{"compound": "RbLaS2", "space_group": "R-3m", "method": "PBEsol+D3", "calculated smallest direct gap [eV]": 2.607}
{"compound": "HfSnSe2Te2", "space_group": "P3m1", "system": "at 6 GPa", "method": "HSE06+D3(BJ)", "electronic DOS in a window of about ±0.4 eV centered on the Fermi energy [states/eV per atom]": 0.178}
{"compound": "SrCaY4O8", "space_group": "F-43m", "method": "DFT (r2SCAN)", "hole effective mass (harmonic mean over directions) [mₑ]": 1.618}
{"compound": "hexagonal Gd2O3", "space_group": "P-3m1", "system": "+1.6% biaxial strain in the (11-20) plane", "method": "TASK", "highest spin moment of any atom [μB]": 6.747}
{"compound": "Mg3NbAu4", "space_group": "P4/mmm", "system": "-1% biaxial strain in the (001) plane", "method": "revTPSS", "remark": "doubtful: the k-mesh, or the interpolation on it, may be too coarse", "electronic DOS in a window of about ±0.2 eV centered on the Fermi energy [states/eV per atom]": 0.423}
{"compound": "SnSbO4", "space_group": "I-4m2", "method": "DFT (r2SCAN)", "electronic DOS in a window of about ±0.2 eV centered on the Fermi energy [states/eV per atom]": 0.183}
{"compound": "Mo7Co6", "space_group": "R-3m", "method": "MACE-MPA-0 (machine-learned potential)", "volume [A^3/atom]": 13.0}
{"compound": "ordered Cs0.25K0.25Na0.5ZnP", "space_group": "I4mm", "method": "PET-OMAD-S (machine-learned potential)", "elastic constant C44 [GPa]": 7.94, "Poisson's ratio ν_H in the Hill approximation": 0.257, "v_L (polycrystal) [km s⁻¹]": 3.498, "v_t (polycrystal) [km s⁻¹]": 2.000, "θ_D from elastic constants [K]": 234.4}
{"compound": "Nb7W", "space_group": "I4/mmm", "method": "LDA (VWN)", "electronic DOS in a window of about ±0.2 eV centered on the Fermi energy [states/eV per atom]": 1.262}
{"compound": "Ca2HfNb3Ir4", "space_group": "C222", "method": "DFT (PBEsol)", "ΔE_f [eV atom⁻¹]": -0.48}
{"compound": "W6CoPtNi4", "space_group": "Amm2", "system": "-4.5% equibiaxial strain in (100), other strain components zero", "method": "DFT (r2SCAN)", "calculated bandgap energy [eV]": 0.00}
{"compound": "ordered CaAgBiSe1.5S1.5", "space_group": "Pm", "method": "DFT (PBEsol)", "hole effective mass (harmonic mean over directions) [mₑ]": 0.686}
{"compound": "C2H2N2O", "space_group": "Pnma", "method": "HSE06+D3(BJ)", "calculated bandgap energy [eV]": 5.34}
{"compound": "C6H5BrN2", "space_group": "P-1", "method": "rVV10", "volume [A^3/atom]": 12.1}
{"compound": "CuTeBiSe", "space_group": "R3m", "method": "DFT (PBEsol)", "remark": "doubtful: the gap is so narrow that the bands may be inverted", "conduction-band effective mass [mₑ]": 0.36}
{"compound": "Ba4Bi2S", "space_group": "I4/mmm", "system": "under 3 GPa", "method": "SG4", "hole effective mass (harmonic mean over directions) [mₑ]": 0.402}
{"compound": "Nb2Ti3Mo4", "space_group": "P-3m1", "method": "MACE-MPA-0 (machine-learned potential)", "volume [A^3/atom]": 16.5}
{"compound": "Rh4CuZnGa2", "space_group": "P4/mmm", "system": "P4/mmm-type order, 100% pairs of dissimilar atoms", "method": "PET-MAD-S 1.6 (machine-learned potential)", "volume [A^3/atom]": 13.2}
{"compound": "MgCdCoAs2O8", "space_group": "P1", "system": "(001)-plane biaxial strain: -0.8%", "method": "AM05", "highest spin moment of any atom [μB]": 2.573}
{"compound": "Y6Ga2N", "space_group": "Fm-3m", "method": "mTASK", "electronic DOS in a window of about ±0.2 eV centered on the Fermi energy [states/eV per atom]": 0.737}
{"compound": "AgCuAu2Sn2", "space_group": "Immm", "method": "PET-OMat-S (machine-learned potential)", "volume [A^3/atom]": 19.8}
{"compound": "AlIrNiGa", "space_group": "F-43m", "method": "RPA@r2SCAN", "remark": "doubtful: it includes the strain energy of another functional's geometry", "ΔE_f [eV atom⁻¹]": -0.57}
{"compound": "C4H10N2S4", "space_group": "P21/c", "system": "+1.5% shear deformation between [010] and [001]", "method": "r2SCAN+D3(BJ)", "conduction-band effective mass [mₑ]": 1.31}
{"compound": "ordered In0.25Ga0.75As0.25P0.75", "space_group": "Amm2", "method": "DFT (r2SCAN)", "G_VRH [GPa]": 46.89, "Hill Young's modulus E_H [GPa]": 117.0, "Poisson's ratio ν_H in the Hill approximation": 0.248, "Vickers hardness (empirical model) [GPa]": 7.080, "v_L (polycrystal) [km s⁻¹]": 5.517}